crystal  space group  method  formation energy [eV atom⁻¹]
Cu2Si  Cmcm, #63  PET-MAD-S 1.6 (machine-learned potential)  0.02
Cd2SeTe  P3m1  DFT-PBEsol  -0.45